Calculated properties

We ran rev-vdW-DF2 on adsorbed Ni(C₂H₅)Cl on Al/Ni-terminated NiAl(110) and found that its minimum bond length from adsorbed-species nickel to surface aluminum is 2.40 Å, its minimum Ni(ads)-Ni(surf) bond distance is 2.47 Å, its minimum bond length from adsorbed-species carbon to surface aluminum is 2.38 Å, its minimum bond length from adsorbed-species chlorine to surface aluminum is 2.35 Å, its r(Ni–C) within the adsorbate is 1.92 Å and its longest C-H bond length in the adsorbate is 1.11 Å. We ran RPBE on Mo (bcc) sigma-5 (310)[001] symmetric tilt boundary containing Cl (one solute per 0.78 nm² of boundary area) (remark: the same calculation in r2SCAN missed its lab check) and found that its segregation energy at the preferred site with respect to the substitutional position in bulk Mo (negative = exothermic) is -1.55 eV. When HF attack on SiF₃-CH₂SiH₃ (a cluster representing SiC or SiCO) in water leading to Si–C cleavage (3 added explicit waters, c(etchant) = 1 mol/L, along the associative path) is calculated with PBE0-D3(BJ)/SMD//B3LYP-D4 (remark: this method missed its lab check), the activation free energy at 25 °C (largest rise from the reactants or any earlier minimum) is 139.4 kJ/mol and the lg(k/s⁻¹) per bond from Eyring theory at 25 °C and c(etchant) = 1 mol/L is -11.6. We ran r²SCAN+rVV10 on Ni on W's site in free-standing monolayer 2H-WSe2 (remark: not checked against measurements) and found that its E_f (q = 0, fcc Ni and bcc W references) is 3.38 eV.